Computed values

At the r2SCAN+D3(BJ) level, HfTiVSe₆ (hafnium titanium vanadium selenide) (space group Cm) shows a shortest center-to-vertex distance in the Hf coordination polyhedron of 2.612 Å and a maximum first-shell bond length around hafnium of 2.661 Å.
According to r2SCAN meta-GGA, HfMo₃N₄ (hafnium molybdenum nitride) (space group C2/m) has a shortest center-to-vertex distance in the Hf coordination polyhedron of 2.220 Å and a maximum first-shell bond length around hafnium of 2.242 Å.
According to r2SCAN meta-GGA, ordered Hf₀.₇₅Zr₀.₂₅PdGe (space group Pm) has a shortest center-to-vertex distance in the Hf coordination polyhedron of 2.753 Å and a maximum first-shell bond length around hafnium of 3.487 Å.
At the r2SCAN meta-GGA level, HfNb3Si2Ge2 (space group Pm) shows a shortest center-to-vertex distance in the Hf coordination polyhedron of 2.635 Å and a maximum first-shell bond length around hafnium of 2.772 Å.
According to r2SCAN meta-GGA, HfNb₃O₈ (hafnium niobium oxide) (space group R-3m) (-1% biaxial strain parallel to (0001)) (remark: doubtful) has a shortest center-to-vertex distance in the Hf coordination polyhedron of 2.180 Å and a maximum first-shell bond length around hafnium of 2.197 Å.
At the r2SCAN+rVV10 level, VHf3S4Te4 (space group P3m1) (+2.4% shear strain between [11-20] and [0001]) shows a shortest center-to-vertex distance in the Hf coordination polyhedron of 2.521 Å and a maximum first-shell bond length around hafnium of 2.567 Å.